DFT results

Task: estimate the harmonic transition-state theory on RPBE//rev-vdW-DF2 result for splitting of chemisorbed Ir(CH2CHCCH2) into a iridium adatom and adsorbed CH2CHCCH2 on Ir(111).
Answer: log10 of the forward rate constant in s⁻¹ (200 °C) 4.3, log10 of the forward rate constant in s⁻¹ (300 °C) 5.8, log10 of the forward rate constant in s⁻¹ (400 °C) 6.7 and log10 of the backward rate constant in s⁻¹ (300 °C, per site at unit coverages) 7.5

Task: estimate the r2SCAN+rVV10 result for the reaction Ru(tmm)(CO)3 → Ru(tmm)(CO)2* + CO (Ru(tmm)(CO)3 = tricarbonyl(trimethylenemethane)ruthenium) on dried a-SiO2 substrate with strained Si exposed at the surface and free OH at 1.4 groups/nm² (A = 1.45 nm² per cell) (remark: one patch of a glass that a learned potential made; the slab has a lower form).
Answer: Bader charge of the reacting O atom at the transition state -1.65 e, Bader charge of the reacting Ru atom at the transition state 0.87 e and Bader charge of the reacting C atom at the transition state 1.14 e

Q: What does LDA give for wz-ZnO with Hf and compensating vacancies on 2.08% and 2.08% of the cation lattice sites, respectively (fully relaxed, single Zn46HfO48 SQS) (remark: the same calculation in r2SCAN+rVV10 missed its lab check)?
A: The optical permittivity perpendicular to c is 4.97 and the optical permittivity along c is 4.98.

Task: estimate the LAK on r2SCAN geometries result for an In atom (bonded to 5 O at 2.04 to 2.45 Å) in amorphous In-Ga-Zn oxide (In:Ga:Zn = 2:1:1) (defect-free, quenched sample 3) (remark: such values missed their lab check, which had only other elements; a learned potential made the glass; the sign means little, as η is near 1).
Answer: quadrupole coupling C_Q of ¹¹⁵In -189 MHz